DFT results

Calculations on a surface N atom (bonded to 2 H and Si, and to Zr of the adsorbate; donating an H bond to N; level with the adsorbate-free surface's top heavy atom) beside intact adsorbed ZrCl4 on β-Si3N4(0001) with 6.0 NH2 and 6.0 NH per nm² (coverage 0.67 per nm²) with r2SCAN ΔSCF on r2SCAN+rVV10 geometries (remark: its lab check passed, but had no case like this) yield a N 1s core-level binding energy (CLBE, from the surface's pre-adsorption vacuum level, aligned to one measured peak) of 402.63 eV, a N 1s CLS relative to the substrate component of 2.21 eV, an initial-state term of ΔEB(N 1s) relative to the substrate line of 1.70 eV and a final-state component of the N 1s CLS (referenced to the substrate line) of 0.51 eV.
With HSE06 ΔSCF on r2SCAN+rVV10 geometries, we obtain for an N atom (in C10H18HfNO; bonded to 2 C and Hf) of the adsorbed product of the step O-Hf(C5H5)(NMe2)2* + iPrOH → O-Hf(C5H5)(NMe2)(OiPr)* + HNMe2 (earlier: HfCp(NMe2)3 binds at O-H and loses NMe2 as HNMe2) on OH-terminated α-cristobalite SiO2(101) bearing 4.9 single Si–OH groups per square nanometer (coverage 0.61 per nm²) (remark: its lab check passed, but had no case like this; the product may have lower forms) a N 1s core-level binding energy (CLBE, from the surface's pre-adsorption vacuum level, aligned to one measured peak) of 403.22 eV.